r²SCAN with HSE06 band edges gives interstitial zirconium in Zr$_{3}$O$_{3}$N$_{2}$ in Cmcm (remark: further charges may be stable) a (1+/0) charge transition level above the VBM of 3.18 eV and a donor ionization energy (1+/0) of 0.90 eV.